Computed values

single-layer phosphorene contacted by Al(111) by r2SCAN+rVV10 → VL shift on addition of the two-dimensional layer 0.421 eV
monoclinic SnSb3(PO4)4 (Pm, no. 6) by r2SCAN → effective hole mass parallel to b 2.2 m_0, effective mass of holes at 17° to the a-axis 37 m_0
monoclinic Ba2Si3O8 (P21/c, no. 14), O-site vacancy, site 4e at 0.23 0.23 0.48 by r2SCAN with HSE06 band edges (remark: further charges may be stable) → (2+/+) CTL above the VBM 3.02 eV, (2+/+) CTL below the CBM 3.28 eV
tetragonal CrRh4IrGa2 (P4/mmm, no. 123) by r2SCAN with spin–orbit coupling → MAE/V -0.53 MJ/m³, magnetocrystalline anisotropy energy -0.37 meV per magnetic atom
trigonal CsTa3O6(SeO3)2 (P-3m1, no. 164), W dopant on a Ta site, site 2d at 1/3 2/3 0.3, in the growth that favours it most by r2SCAN with HSE06 band edges → energy of formation for net charge +1 with the electron chemical potential at the VBM -2.58 eV, energy of formation for net charge 0 with the electron chemical potential at the VBM 0.80 eV, energy of formation for net charge -1 with the electron chemical potential at the VBM 4.75 eV, energy of formation for net charge -2 with the electron chemical potential at the VBM 7.76 eV
tetragonal Ca2Pt4P3 (I-4m2, no. 119) by r2SCAN → lowest-energy plasmon 15.73 eV, energy width ΔE of the hyperbolic window 0.00 eV
glassy Cu35Zr65 by r2SCAN (remark: a learned potential made the glass) → Young's modulus (Y) 61.784 GPa
tetragonal PdSbO4 (I41md, no. 109) by r2SCAN → elastic constant C66 15.9 GPa
PbS(110)/PrAlO3(11-20) interface by r2SCAN+rVV10 with HSE06 band edges (remark: 4f levels left out; this method missed its lab check) → conduction-band edge of PbS above that of PrAlO3 -2.45 eV
SiLaOxNy glass (Si:La = 80:20, O:N = 79:21) by r2SCAN+U with HSE06's shift (remark: a learned potential made the glass) → theoretical optical band gap (Tauc) 5.104 eV, n (λ = 633 nm) 1.719
tetragonal ZrNbMn2 (P4/mmm, no. 123) by r2SCAN → elastic constant C33 138 GPa
tetragonal BaCaAl (I4mm, no. 107) by r2SCAN → electric field gradient Vzz at Al -1.49 ×10²¹ V/m², Al quadrupolar asymmetry parameter ηQ 0.00, abs(CQ) for Al 5.28 MHz, Al NQR frequency ν_NQR (highest line) 1.58 MHz
tetragonal Sc2PtZn (P4/mmm, no. 123) by r2SCAN → electric field gradient Vzz at Pt -11.3 ×10²¹ V/m², Pt quadrupolar asymmetry parameter ηQ 0.00
cubic Bi3Al5O12 (Ia-3d, no. 230), Pb dopant on a Bi site, in the growth that favours it most by r2SCAN with HSE06 band edges → energy of formation for net charge +1 with the electron chemical potential at the VBM -0.24 eV, energy of formation for net charge 0 with the electron chemical potential at the VBM 0.76 eV
monoclinic Sr2Mn(OH)6 (P21/c, no. 14) by r2SCAN with spin–orbit coupling → Mn orbital magnetic moment (spin quantization axis along b) 0.002 μB, Mn orbital moment for magnetization along [3 0 −2] 0.002 μB
tetragonal SrGaAlTe4 (P4/nbm, no. 125) by HSE06 with spin–orbit coupling → ratio of a-axis electrical conductivity to relaxation time at 600 K without doping 7.9e-06 ×10¹⁸ per Ω m s, relaxation-time-normalized electrical conductivity of the undoped crystal parallel to the c axis at 600 K 1.2e-05 ×10¹⁸ per Ω m s
tetragonal MgMnRu2 (P4/mmm, no. 123) by r2SCAN with spin–orbit coupling → MAE/V 1.48 MJ/m³
orthorhombic YMgFe (Cmcm, no. 63) by r2SCAN with spin–orbit coupling → MAE/V 0.21 MJ/m³, magnetocrystalline anisotropy energy 0.088 meV per magnetic atom
rhombohedral perovskite LaAlO3, H interstitial by HSE06 → (+/−) CTL above the VBM 4.30 eV, (+/−) CTL below the CBM 1.16 eV
tetragonal CaMnPtGe2 (I-4m2, no. 119) by r2SCAN → electric field gradient Vzz at Mn 0.59 ×10²¹ V/m²
monoclinic InSb2Se (C2/m, no. 12) by r2SCAN with spin–orbit coupling (remark: The undoped crystal's own electrons and holes change the coefficient by 10 μV/K or more up to 10¹⁹ per cm³ at 300 K, up to 10²⁰ at 600 K and up to 10²⁰ at 900 K, and the second set's often at heavier doping and lower temperature too. Those values hang on the overlap, and on giving electrons and holes the same relaxation time. r2SCAN can close a real gap. HSE06 gives these bands a gap of 0.17 eV) → intrinsic S at T = 600 K (DOS scattering model) -4 μV/K
K2Ce2InS6 (C2/m) by HSE06 → largest unsigned sphere-projected magnetic moment among cerium sites 0.99 μB
orthorhombic Ti2AgAu (Pmma, no. 51) by r2SCAN → electric field gradient Vzz at Au -18.6 ×10²¹ V/m², Au quadrupolar asymmetry parameter ηQ 0.29, abs(CQ) for Au 246 MHz, Au NQR frequency ν_NQR (highest line) 125 MHz
monoclinic CrNiPd4 (C2/m, no. 12) by r2SCAN → electric field gradient Vzz at Cr -1.42 ×10²¹ V/m², Cr quadrupolar asymmetry parameter ηQ 0.82, abs(CQ) for Cr 5.15 MHz, Cr NQR frequency ν_NQR (highest line) 2.85 MHz, electric field gradient Vzz at Ni 2.69 ×10²¹ V/m², Ni quadrupolar asymmetry parameter ηQ 0.62